DFT results

An In atom (bonded to 5 O at 2.08 to 2.15 Å) in a-In–Ga–Zn–O with cation ratio In:Ga:Zn = 2:1:2 (non-defective cell, melt-quench realization 1) was studied in LAK on r2SCAN geometries (remark: such values missed their lab check, which had only other elements; a learned potential made the glass), where its ¹¹⁵In quadrupolar coupling constant C_Q equals 272 MHz.
Within LAK on r2SCAN geometries, an In atom (neighbours O at 2.06, 2.19, 2.24 and 2.32 Å; H at 1.73 Å; nearest metal Zn at 2.94 Å; 1.73 Å from the defect) at an O vacancy holding one H (charge +1; as H on metal; the missing O was bonded to 3 Ga and 1 Zn; nearest metals Ga at 2.1 Å, Zn at 2.2 Å, Ga at 2.4 Å, Ga at 2.5 Å and Ga at 3.1 Å) in low-density amorphous InGaZnO₄ (5.53 g/cm³) (remark: such values missed their lab check, which had only other elements; a learned potential made the glass; the structure isn't a minimum in HSE06) is found to have a ¹¹⁵In quadrupolar coupling constant C_Q of -314 MHz and a ηQ of 0.61.
An In atom (bonded to 5 O at 2.01 to 2.33 Å) in a-In–Ga–Zn–O with cation ratio In:Ga:Zn = 4:2:3 (non-defective cell, melt-quench realization 1) was studied in r2SCAN with semicore states (remark: such values missed their lab check, which had only other elements; a learned potential made the glass; the sign means little, as η is near 1), where its ¹¹⁵In quadrupolar coupling constant C_Q equals 294 MHz.
An In atom (bonded to 5 O; 3.86 Å from the defect) at an O vacancy holding one H (charge +1; as H on metal; the missing O was bonded to 3 In and 1 Zn; nearest metals Zn at 1.8 Å, In at 2.2 Å, In at 2.3 Å, In at 2.5 Å and In at 3.6 Å) in amorphous In-Ga-Zn oxide (In:Ga:Zn = 5:1:3) was studied in DFT-r2SCAN (remark: such values missed their lab check, which had only other elements; a learned potential made the glass), where its ¹¹⁵In quadrupolar coupling constant C_Q equals 186 MHz and its ηQ equals 0.19.